We ran HSE06 on r2SCAN+rVV10 geometries on the monoclinic P21/c phase of HfO2 with 12.5% of its cations replaced by Si plane by plane in adjacent cation planes normal to a of the polar phase (fully relaxed Hf28Si4O64 supercell) (remark: not checked against measurements) and found that its computed band gap (counting any defect levels) is 5.47 eV. We ran HSE06 on r2SCAN+rVV10 geometries on brookite TiO2 (stress-free, space group Pbca) (remark: not checked against measurements; the brookite cell's phonons weren't tested) and found that its computed band gap is 3.88 eV. When ZrO2 (polar orthorhombic, No. 29) doped with Sc and Ta on 3.12% and 3.12% of the cation sites respectively (fully relaxed, one Zr30ScTaO64 SQS, uniform shift-across (SA) switching path through Pbcm, O passing through the cation planes) is calculated with HSE06 on r2SCAN+rVV10 geometries, the computed band gap (at the transition state) is 5.29 eV. We ran LDA on layered hexagonal (held flat) AlN with Zn on 8.33% of the cation sites and Si on 8.33% of the cation sites (clamped to the wurtzite phase's (0001) plane at +2% biaxial strain, one quasi-random Al40Zn4Si4N48 cell) (remark: the same calculation in HSE06 missed its lab check) and found that its computed band gap (counting any defect levels) is 3.26 eV. When the antipolar Pbca phase of HfO2 with 9.38% Ce substitution on the cation sublattice (stress-free, Hf29Ce3O64 SQS supercell, one configuration) is calculated with r2SCAN (remark: not checked against measurements), the computed band gap (counting any defect levels) is 2.41 eV. When vacancy-compensated Si-doped zinc-blende Al0.67Sc0.33N (Si on 12.5% and vacancies on 4.17% of cation sites) (stress-free, Al24Sc16Si6N48 SQS supercell, one configuration) is calculated with HSE06 on r2SCAN+rVV10 geometries (remark: this method missed its lab check), the computed band gap (counting any defect levels) is 2.97 eV. When polar orthorhombic (Pca21) ZrO2 with La on 12.5% of the cation sites, Ti on 6.25% of the cation sites and compensating vacancies on 3.12% of the O sites (stress-free, one quasi-random Zr26La4Ti2O62 cell) is calculated with HSE06 (remark: not checked against measurements; the polar phase is strongly distorted), the computed band gap (counting any defect levels) is 4.63 eV. When tetragonal P42/nmc ZrO2 with Gd substituting 12.5% of the cation sites and charge-compensating vacancies on 3.12% of the O sites (polar-phase (111) in-plane lattice, ε_∥ = -2%, this phase in its lowest-energy epitaxial orientation, single quasirandom Zr28Gd4O62 supercell) is calculated with HSE06 on r2SCAN+rVV10 geometries (remark: not checked against measurements; the tetragonal cell is distorted, and is tetragonal only on average; 4f levels left out), the computed band gap (counting any defect levels) is 5.55 eV. We ran HSE06 on r2SCAN+rVV10 geometries on antipolar Pbca-Hf0.5Zr0.5O2 with 6.25% of the host cations replaced by gallium and 1.56% of the oxygen sites left vacant to compensate (polar-phase (001) in-plane lattice, ε_∥ = 0%, this phase in its lowest-energy epitaxial orientation, single quasirandom Hf15Zr15Ga2O63 supercell) (remark: not checked against measurements) and found that its computed band gap (counting any defect levels) is 5.22 eV. We ran HSE06 on r2SCAN+rVV10 geometries on ZrO2 (polar orthorhombic, No. 29) doped with La and Nb on 3.12% and 3.12% of the cation sites respectively (zero external stress, one special quasi-random Zr30LaNbO64 cell, domain-wall-free switching with interchange of the spacer and polar layers) (remark: the band's highest image may be no saddle; another path to the same state is lower) and found that its computed band gap (at the transition state) is 5.18 eV. We ran HSE06 on r2SCAN+rVV10 geometries on wurtzite GaN with 41.7% Gd on the cation sublattice (stress-free, Ga28Gd20N48 SQS supercell, one configuration) (remark: this method missed its lab check; 4f levels left out) and found that its computed band gap (counting any defect levels) is 2.71 eV. We ran r2SCAN on wurtzite AlN with Zn on 16.7% of the cation sites and Si on 16.7% of the cation sites ((0001) film at 0% biaxial strain, one quasi-random Al32Zn8Si8N48 cell) (remark: the same calculation in HSE06 missed its lab check) and found that its computed band gap (counting any defect levels) is 3.10 eV. We ran HSE06 on r2SCAN+rVV10 geometries on polar orthorhombic Hf0.5Zr0.5O2 (space group 29) with a cation-site Ti fraction of 6.25% (+3% biaxially strained (111) film, disorder represented by a single Hf15Zr15Ti2O64 SQS, concerted polarization flip along the tetragonal pathway) and found that its computed band gap (at the transition state) is 4.79 eV. We ran HSE06 on r2SCAN+rVV10 geometries on polar orthorhombic Hf0.5Zr0.5O2 (space group 29) with a cation-site Ce fraction of 3.12% (σ = 0, Zr16Hf15CeO64 SQS (one configuration), homogeneous P reversal through P4_2/nmc) and found that its computed band gap (at the transition state) is 4.23 eV. We ran LDA on wurtzite AlN with 8.33% Lu on the cation sublattice ((0001) film, equibiaxial strain 0%, one SQS realization, cell contents Al44Lu4N48) (remark: the same calculation in HSE06 missed its lab check) and found that its computed band gap (counting any defect levels) is 3.97 eV. We ran optB86b-vdW on a bilayer of GaSe-type In2SSe (S-In-In-Se from the bottom) on InSe in AbbA CaaC stacking (bottom-up stacking notation, uppercase anions, strained into a commensurate 1×1 cell) (remark: not checked against measurements) and found that its computed band gap is 1.08 eV. We ran HSE06 on r2SCAN+rVV10 geometries on monoclinic (P21/c) ZrO2 with Sc on 6.25% of the cation sites and compensating vacancies on 1.56% of the O sites (clamped to the polar phase's (111) plane at +1% biaxial strain, in its own lowest orientation, one quasi-random Zr30Sc2O63 cell) (remark: not checked against measurements) and found that its computed band gap (counting any defect levels) is 5.03 eV. When the antipolar Pbca phase of ZrO2 with 6.25% Ge substitution on the cation sublattice (polar-phase (001) in-plane lattice, ε_∥ = +3%, this phase in its lowest-energy epitaxial orientation, single quasirandom Zr30Ge2O64 supercell) is calculated with HSE06 on r2SCAN+rVV10 geometries (remark: not checked against measurements), the computed band gap (counting any defect levels) is 4.86 eV. We ran LDA on w-Al0.75Sc0.25N with 6.25% Zr and 2.08% compensating vacancies on the cation sublattice ((0001) film, equibiaxial strain +3%, one SQS realization, cell contents Al32Sc12Zr3N48) (remark: the same calculation in HSE06 missed its lab check) and found that its computed band gap (counting any defect levels) is 2.10 eV. We ran HSE06 on r2SCAN+rVV10 geometries on wurtzite Al0.75Sc0.25N with 8.33% In on the cation sublattice (stress-free, Al32Sc12In4N48 SQS supercell, one configuration) (remark: this method missed its lab check) and found that its computed band gap (counting any defect levels) is 4.43 eV. We ran LDA on Mg+Hf co-substituted GaN in the zinc blende structure (cation site fractions: Mg 4.17%, Hf 4.17%) (stress-free, Ga44Mg2Hf2N48 SQS supercell, one configuration) (remark: the same calculation in HSE06 missed its lab check) and found that its computed band gap (counting any defect levels) is 1.68 eV. When La-doped t-Hf0.5Zr0.5O2 (P42/nmc) with 6.25% cation substitution, 1.56% charge-compensating and 1.56% uncompensated O vacancies per O site (stress-free, Hf15Zr15La2O62 SQS supercell, one configuration) is calculated with LDA (remark: not checked against measurements; the tetragonal cell is distorted, and is tetragonal only on average), the computed band gap (counting any defect levels) is 1.05 eV. We ran LDA on Li-Si co-doped wurtzite GaN with 12.5% Li and 25% Si on the cation sites (stress-free, Ga30Si12Li6N48 SQS supercell, one configuration) (remark: the same calculation in HSE06 missed its lab check) and found that its computed band gap (counting any defect levels) is 1.56 eV. We ran LDA on anatase TiO2:La,F (1 La replacing Ti, 1 F replacing O, 16-formula-unit cell) (lowest in energy of the configurations tested, no applied stress, space group Pm) (remark: not checked against measurements) and found that its computed band gap is 1.91 eV. When polar orthorhombic (Pca21) ZrO2 with Sr on 3.12% of the cation sites and compensating vacancies on 1.56% of the O sites ((001) film at +3% biaxial strain, one quasi-random Zr31SrO63 cell) is calculated with PBEsol (remark: not checked against measurements), the computed band gap (counting any defect levels) is 3.43 eV. We ran r2SCAN on Mg-Si co-doped wurtzite Al0.75Sc0.25N with 2.08% Mg and 2.08% Si on the cation sites (stress-free, Al34Sc12SiMgN48 SQS supercell, one configuration) (remark: the same calculation in HSE06 missed its lab check) and found that its computed band gap (counting any defect levels) is 3.92 eV. We ran HSE06 on r2SCAN+rVV10 geometries on Y-doped polar orthorhombic Hf0.5Zr0.5O2 (Pca2₁) with Y on 6.25% of cation sites and charge-compensating vacancies on 1.56% of O sites ((001)-oriented film at 0% epitaxial strain, biaxial, one Hf15Zr15Y2O63 special quasirandom structure, uniform switching in which polar layers become spacers and vice versa) and found that its computed band gap (at the transition state) is 5.24 eV. We ran r2SCAN on monoclinic (P21/c) HfO2 with Zr on 25% of the cation sites, with the dopants filling adjacent cation planes in turn, normal to the polar phase's b axis (stress-free, Hf24Zr8O64 cell) and found that its computed band gap (counting any defect levels) is 4.43 eV. When ZrO2 in space group Pca2₁ (No. 29) ((001) film, biaxial strain ε = +1%, uniform switching, tetragonal pathway) is calculated with HSE06 on r2SCAN+rVV10 geometries, the computed band gap (at the transition state) is 5.84 eV. We ran HSE06 on r2SCAN+rVV10 geometries on polar orthorhombic (Pca21) HfO2 with Si on 6.25% of the cation sites ((111) film at 0% biaxial strain, one quasi-random Hf30Si2O64 cell, uniform polarization reversal with oxygen crossing the cation planes, through Pbcm) and found that its computed band gap (at the transition state) is 5.68 eV. When ilmenite SmAlO3 (sp. gr. R-3, zero applied stress) is calculated with HSE06 on r2SCAN+rVV10 geometries (remark: not checked against measurements; the ilmenite-type cell's phonons weren't tested; 4f levels left out), the computed band gap is 5.96 eV. We ran HSE06 on r2SCAN+rVV10 geometries on polar orthorhombic (Pca21) Hf0.5Zr0.5O2 with Sc on 12.5% of the cation sites and compensating vacancies on 3.12% of the O sites ((001) film at -2% biaxial strain, one quasi-random Hf14Zr14Sc4O62 cell) (remark: not checked against measurements; the polar phase is strongly distorted) and found that its computed band gap (counting any defect levels) is 5.30 eV.